[DFT-HSE06] Ba3Ag8 (No. 71), Pd incorporated on the Ag sublattice (PdAg) (site 1 of 4), substitution level 1/24: density of states within about 0.4 eV of the Fermi level = 0.339 states/eV per atom
[rev-vdW-DF2] Hf3Te2 (No. 139), Mn incorporated on the Hf sublattice (MnHf) (10-fold site), substitution level 1/15: density of states within about 0.4 eV of the Fermi level = 0.591 states/eV per atom, spin polarisation near the Fermi level = 5.62 %, net spin moment of the cell = 0.988 μB, largest spin moment on one atom = 1.949 μB
[DFT-HSE06] TaW3GeSi7 (No. 99), Nb incorporated on the W sublattice (NbW) (next to 10 Si), x_Nb = 16.7%: density of states within about 0.4 eV of the Fermi level = 0.189 states/eV per atom
[DFT-PBEsol] Sr2Ag3AlSn4 (No. 21), K incorporated on the Sr sublattice (KSr), substitution level 1/6: density of states within about 0.4 eV of the Fermi level = 0.285 states/eV per atom
[optB88-vdW] Pt5Al3 (No. 55), Au incorporated on the Pt sublattice (AuPt) (next to 5 Al and 7 Pt), substitution level 1/20: density of states within about 0.4 eV of the Fermi level = 0.310 states/eV per atom
[DFT-r2SCAN] MgHf4S8 (C2/m), neutral Hf vacancy (site 2 of 2), 26-atom cell: density of states within about 0.4 eV of the Fermi level = 0.008 states/eV per atom
[DFT-PBEsol] Ca2MgPt4Sn3 (No. 115), neutral Sn interstitial (Sn_i), 30-atom host supercell: density of states within about 0.4 eV of the Fermi level = 0.440 states/eV per atom
[DFT-r2SCAN] ZrNb2N3 (No. 155), C incorporated on the N sublattice (CN), x_C = 4.17%: density of states within about 0.4 eV of the Fermi level = 0.338 states/eV per atom